Simulation summary

hexagonal ordered Hf$_{0.5}$Zr$_{0.5}$N [No. 187] was studied in PET-OMAD-S (machine-learned potential) (remark: without LO-TO splitting), where its highest Γ-point phonon frequency equals 636 cm-1.